At the N12 level, the (110) facet of WSb2S [C2/m] (film thickness 9.4 Å) shows a workfunction of 4.1 eV.